Crystal; Symmetry; Case; Method; Remark; Result
CaSn; Cmcm, no. 63; r2SCAN structure, axes c < a < b; LAK; -; "ballistic conductance per unit area across the (001) plane 0.274 ×10¹⁵ S/m²; ballistic conductance per unit area across the (100) plane 0.230 ×10¹⁵ S/m²; ballistic conductance per unit area across the (010) plane 0.180 ×10¹⁵ S/m²; ballistic conductance per unit area across the (110) plane 0.233 ×10¹⁵ S/m²; ballistic conductance per unit area across the (101) plane 0.265 ×10¹⁵ S/m²; ballistic conductance per unit area across the (011) plane 0.264 ×10¹⁵ S/m²"
LiMg2Ga; Fm-3m, no. 225; r2SCAN structure; r2SCAN+SOC; -; "ballistic conductance per unit area across the (001) plane 0.308 ×10¹⁵ S/m²; ballistic conductance per unit area across the (110) plane 0.311 ×10¹⁵ S/m²; ballistic conductance per unit area across the (111) plane 0.310 ×10¹⁵ S/m²"
C15 HfW2; Fd-3m; r2SCAN structure; GGA-PBEsol; -; "ballistic conductance per unit area across the (001) plane 0.491 ×10¹⁵ S/m²; ballistic conductance per unit area across the (110) plane 0.501 ×10¹⁵ S/m²; ballistic conductance per unit area across the (111) plane 0.496 ×10¹⁵ S/m²"
LuGa3; Pm-3m, no. 221; -; HSE; not checked against measurements; "ballistic conductance per unit area across the (001) plane 0.822 ×10¹⁵ S/m²; ballistic conductance per unit area across the (110) plane 0.823 ×10¹⁵ S/m²; ballistic conductance per unit area across the (111) plane 0.808 ×10¹⁵ S/m²; direction-averaged specific Sharvin conductance 0.823 ×10¹⁵ S/m²"
CaAuIn2; Cmcm, no. 63; r2SCAN structure, axes a < c < b; r²SCAN; -; "ballistic conductance per unit area across the (001) plane 0.361 ×10¹⁵ S/m²; ballistic conductance per unit area across the (100) plane 0.406 ×10¹⁵ S/m²; ballistic conductance per unit area across the (010) plane 0.315 ×10¹⁵ S/m²; ballistic conductance per unit area across the (110) plane 0.397 ×10¹⁵ S/m²; ballistic conductance per unit area across the (101) plane 0.404 ×10¹⁵ S/m²; ballistic conductance per unit area across the (011) plane 0.359 ×10¹⁵ S/m²"
LuPtP; P-6m2, no. 187; r2SCAN structure; HSE; the lattice has imaginary phonons at 295 K in one or more functionals; "ballistic conductance per unit area across the (0001) plane 0.451 ×10¹⁵ S/m²; ballistic conductance per unit area across the (10-10) plane 0.397 ×10¹⁵ S/m²; ballistic conductance per unit area across the (11-20) plane 0.395 ×10¹⁵ S/m²; ballistic conductance per unit area across the (10-11) plane 0.468 ×10¹⁵ S/m²"
YPtAl; Pnma, no. 62; r2SCAN structure, axes b < a < c; r2SCAN+SOC; -; "ballistic conductance per unit area across the (001) plane 0.238 ×10¹⁵ S/m²; ballistic conductance per unit area across the (100) plane 0.365 ×10¹⁵ S/m²; ballistic conductance per unit area across the (010) plane 0.393 ×10¹⁵ S/m²; ballistic conductance per unit area across the (110) plane 0.397 ×10¹⁵ S/m²; ballistic conductance per unit area across the (101) plane 0.334 ×10¹⁵ S/m²; ballistic conductance per unit area across the (011) plane 0.361 ×10¹⁵ S/m²"
Heusler Cu2ZrAl; Fm-3m; -; TASK; not checked against measurements; "ballistic conductance per unit area across the (001) plane 0.564 ×10¹⁵ S/m²; ballistic conductance per unit area across the (110) plane 0.602 ×10¹⁵ S/m²; ballistic conductance per unit area across the (111) plane 0.641 ×10¹⁵ S/m²; direction-averaged specific Sharvin conductance 0.607 ×10¹⁵ S/m²"
D022 titanium trialuminide; -; D022 structure; RPBE; not checked against measurements; "ballistic conductance per unit area across the (001) plane 0.487 ×10¹⁵ S/m²; ballistic conductance per unit area across the (100) plane 0.537 ×10¹⁵ S/m²; ballistic conductance per unit area across the (110) plane 0.479 ×10¹⁵ S/m²; ballistic conductance per unit area across the (101) plane 0.532 ×10¹⁵ S/m²; ballistic conductance per unit area across the (111) plane 0.490 ×10¹⁵ S/m²; direction-averaged specific Sharvin conductance 0.511 ×10¹⁵ S/m²"
YMoC2; Pnma, no. 62; r2SCAN structure, axes b < a < c; r²SCAN; -; "ballistic conductance per unit area across the (001) plane 0.362 ×10¹⁵ S/m²; ballistic conductance per unit area across the (100) plane 0.292 ×10¹⁵ S/m²; ballistic conductance per unit area across the (010) plane 0.417 ×10¹⁵ S/m²; ballistic conductance per unit area across the (110) plane 0.394 ×10¹⁵ S/m²; ballistic conductance per unit area across the (101) plane 0.322 ×10¹⁵ S/m²; ballistic conductance per unit area across the (011) plane 0.409 ×10¹⁵ S/m²"
CrGa4; Im-3m, no. 229; r2SCAN structure; HSE; its Fermi surface is small, so slight doping could change this greatly; "ballistic conductance per unit area across the (001) plane 0.0452 ×10¹⁵ S/m²; ballistic conductance per unit area across the (110) plane 0.0454 ×10¹⁵ S/m²; ballistic conductance per unit area across the (111) plane 0.0467 ×10¹⁵ S/m²"
CaPtCd; Pnma, no. 62; r2SCAN structure, axes b < a < c; r²SCAN; -; ballistic conductance per unit area across the (111) plane 0.438 ×10¹⁵ S/m²
LaAl; Cmcm, no. 63; r2SCAN structure, axes c < b < a; r2SCAN+SOC; -; ballistic conductance per unit area across the (111) plane 0.227 ×10¹⁵ S/m²
YRuB2; Pnma; r2SCAN structure, axes b < a < c; HSE; -; "ballistic conductance per unit area across the (001) plane 0.277 ×10¹⁵ S/m²; ballistic conductance per unit area across the (100) plane 0.304 ×10¹⁵ S/m²; ballistic conductance per unit area across the (010) plane 0.323 ×10¹⁵ S/m²; ballistic conductance per unit area across the (110) plane 0.296 ×10¹⁵ S/m²; ballistic conductance per unit area across the (101) plane 0.294 ×10¹⁵ S/m²; ballistic conductance per unit area across the (011) plane 0.306 ×10¹⁵ S/m²"
LiIr3; Imm2, no. 44; r2SCAN structure, axes a < c < b; GGA-PBEsol; -; "ballistic conductance per unit area across the (001) plane 0.839 ×10¹⁵ S/m²; ballistic conductance per unit area across the (100) plane 1.17 ×10¹⁵ S/m²; ballistic conductance per unit area across the (010) plane 0.722 ×10¹⁵ S/m²; ballistic conductance per unit area across the (110) plane 1.15 ×10¹⁵ S/m²; ballistic conductance per unit area across the (101) plane 1.11 ×10¹⁵ S/m²; ballistic conductance per unit area across the (011) plane 0.847 ×10¹⁵ S/m²"
MoPt; Pmma, no. 51; -; r2SCAN (VASP); not checked against measurements; "ballistic conductance per unit area across the (001) plane 0.453 ×10¹⁵ S/m²; ballistic conductance per unit area across the (100) plane 0.735 ×10¹⁵ S/m²; ballistic conductance per unit area across the (010) plane 0.839 ×10¹⁵ S/m²; ballistic conductance per unit area across the (110) plane 0.883 ×10¹⁵ S/m²; ballistic conductance per unit area across the (101) plane 0.654 ×10¹⁵ S/m²; ballistic conductance per unit area across the (011) plane 0.798 ×10¹⁵ S/m²"